{"compound": "monoclinic ZrO2", "system": "Sc–Sc complex (Sc_Zr–Sc_Zr), charge -1, spin 1/2, about C1 symmetry, nucleus: Sc with 7 O at 2.06 to 2.35 Å, part of the defect, 2.19 Å from the atom with the most spin", "method": "r2SCAN on HSE06 geometries", "remark": "not checked against measurements; this charge is never the stable one", "nuclear quadrupole coupling constant of ⁴⁵Sc [MHz]": -11.6}
{"compound": "4H-SiC", "space_group": "No. 186", "system": "Mg–Sc complex (Mg_Si–Sc_Si), 4H polytype, charge +1, spin 2, on the hexagonal site of Si and the quasi-cubic site of Si, about Cs symmetry, nucleus: Sc with 5 C at 2.09 to 2.87 Å, part of the defect, 2.16 Å from the atom with the most spin", "method": "r2SCAN on HSE06 geometries", "remark": "not checked against measurements; the ground state is unsure; the sign means little, as η is near 1", "nuclear quadrupole coupling constant of ⁴⁵Sc [MHz]": 16.8}